Computed values

Within RPBE, a (110) slab of Heusler Co₂ZnGe (remark: on (110), next to Co) is found to have an activation barrier Ea for H₂S(ads) dissociation calculated with the RPBE functional of 0.19 eV, a H₂S dissociation TS energy (RPBE) of -0.08 eV and a RPBE energy of H₂S fragments coadsorbed on neighboring sites of -1.03 eV.